compound	space group	method	result
Sc$_{4}$CoNi$_{2}$Ir	No. 166	r²SCAN	closest Sc–Co contact distance 2.73 Å; closest Sc–Ni contact distance 2.74 Å; closest Sc–Ir contact distance 2.76 Å
C26H22Br2N2O2	P-1	r2SCAN+rVV10	closest H–O contact distance 1.00 Å; closest C–H contact distance 1.08 Å; closest C–O contact distance 1.33 Å; closest C–N contact distance 1.34 Å; first-neighbor distance r(C–C) 1.37 Å; closest H–Br contact distance 2.12 Å
SrZn$_{5}$	No. 62	r²SCAN	first-neighbor distance r(Zn–Zn) 2.53 Å; closest Sr–Zn contact distance 3.28 Å
KLi$_{2}$SbI$_{6}$	No. 148	r2SCAN+rVV10	closest Li–I contact distance 2.95 Å; closest Sb–I contact distance 3.02 Å; closest K–I contact distance 3.45 Å
SrSiP$_{2}$	No. 122	r²SCAN	closest Si–P contact distance 2.25 Å; closest Sr–P contact distance 3.06 Å
PuCoC$_{2}$	No. 38	r²SCAN	first-neighbor distance r(C–C) 1.40 Å; closest Co–C contact distance 1.94 Å; closest Pu–C contact distance 2.66 Å
SrCa2Rh	Cmcm	r²SCAN	closest Ca–Rh contact distance 2.95 Å; closest Sr–Rh contact distance 3.07 Å
ZnInF6	R-3	r²SCAN	closest Zn–F contact distance 1.93 Å; closest In–F contact distance 2.08 Å
Hf$_{6}$NiTe$_{2}$	No. 189	r²SCAN	closest Hf–Ni contact distance 2.57 Å; closest Hf–Te contact distance 2.95 Å
LaCo3B	Imma	r²SCAN	closest Co–B contact distance 2.06 Å; closest La–B contact distance 2.88 Å
TbCu4Ag	F-43m	r²SCAN	first-neighbor distance r(Cu–Cu) 2.48 Å; closest Cu–Ag contact distance 2.93 Å; closest Tb–Cu contact distance 2.94 Å
ordered Mg$_{1.5}$Zn$_{1.5}$Ga$_{4}$	No. 71	r²SCAN	first-neighbor distance r(Ga–Ga) 2.53 Å; closest Zn–Ga contact distance 2.66 Å; first-neighbor distance r(Zn–Zn) 2.67 Å; closest Mg–Ga contact distance 2.98 Å; closest Mg–Zn contact distance 2.98 Å
C$_{30}$H$_{30}$O$_{4}$	No. 2	r2SCAN+rVV10	closest H–O contact distance 1.00 Å; closest C–H contact distance 1.08 Å; closest C–O contact distance 1.25 Å; first-neighbor distance r(C–C) 1.35 Å
SrAl2	Imma	r²SCAN	first-neighbor distance r(Al–Al) 2.77 Å; closest Sr–Al contact distance 3.25 Å
Ba$_{2}$Sc$_{2}$Bi$_{2}$As	No. 139	r2SCAN+rVV10	closest Sc–As contact distance 2.54 Å; closest Ba–As contact distance 3.13 Å; closest Sc–Bi contact distance 3.30 Å
Fe$_{2}$Zn	No. 63	r²SCAN	first-neighbor distance r(Fe–Fe) 2.45 Å; closest Fe–Zn contact distance 2.51 Å
HfCu$_{4}$Si$_{2}$	No. 136	r²SCAN	closest Cu–Si contact distance 2.34 Å; closest Hf–Si contact distance 2.83 Å
K$_{4}$NpPu$_{3}$O$_{12}$	No. 12	r²SCAN	closest Np–O contact distance 2.06 Å; closest Pu–O contact distance 2.07 Å; closest K–O contact distance 2.92 Å
C$_{22}$H$_{32}$N$_{12}$O$_{10}$Zn	No. 2	r2SCAN+rVV10	closest O–H contact distance 0.98 Å; closest C–H contact distance 1.08 Å; closest C–O contact distance 1.23 Å; first-neighbor distance r(N–N) 1.31 Å; closest C–N contact distance 1.33 Å; first-neighbor distance r(C–C) 1.38 Å
Ca$_{2}$ScSbO$_{6}$	No. 11	r²SCAN	closest Sb–O contact distance 1.96 Å; closest Sc–O contact distance 2.04 Å; closest Ca–O contact distance 2.29 Å
La$_{2}$WO$_{6}$	No. 61	r²SCAN	closest W–O contact distance 1.79 Å; closest La–O contact distance 2.34 Å
AgN2HO6	C2/c	r2SCAN+rVV10	closest H–O contact distance 1.21 Å; closest N–O contact distance 1.23 Å; closest Ag–O contact distance 2.47 Å
HfNbZn	No. 38	r²SCAN	first-neighbor distance r(Nb–Nb) 2.77 Å; closest Hf–Zn contact distance 2.81 Å
Th2Cd3Pb3	Pmmm	r²SCAN	first-neighbor distance r(Cd–Cd) 3.23 Å; closest Cd–Pb contact distance 3.29 Å; closest Th–Pb contact distance 3.30 Å
La$_{2}$RhPt$_{3}$As$_{4}$	No. 115	r²SCAN	closest Pt–As contact distance 2.49 Å; closest Rh–As contact distance 2.56 Å; closest La–Rh contact distance 3.31 Å
LiAgCaCl$_{4}$	No. 74	r²SCAN	closest Ag–Cl contact distance 2.54 Å; closest Li–Cl contact distance 2.58 Å; closest Ca–Cl contact distance 2.71 Å
La$_{2}$RhCu	No. 11	r²SCAN	closest Rh–Cu contact distance 2.83 Å; closest La–Rh contact distance 2.99 Å; closest La–Cu contact distance 3.01 Å
Ti$_{6}$CoSn$_{2}$	No. 189	r²SCAN	closest Ti–Co contact distance 2.41 Å; closest Ti–Sn contact distance 2.85 Å
Cu$_{6}$GaSi	No. 25	r²SCAN	first-neighbor distance r(Cu–Cu) 2.51 Å; closest Cu–Si contact distance 2.52 Å; closest Cu–Ga contact distance 2.54 Å
CsLiCd3O4	Cm	r²SCAN	closest Li–O contact distance 1.95 Å; closest Cd–O contact distance 2.16 Å; closest Cs–O contact distance 3.07 Å
Ba$_{2}$CaAg$_{3}$Sn$_{4}$	No. 115	r²SCAN	closest Ag–Sn contact distance 2.77 Å; closest Ca–Sn contact distance 3.08 Å; closest Ba–Ag contact distance 3.65 Å
Ac2SnBr8	C2/m	r2SCAN+rVV10	closest Sn–Br contact distance 2.97 Å; closest Ac–Br contact distance 3.04 Å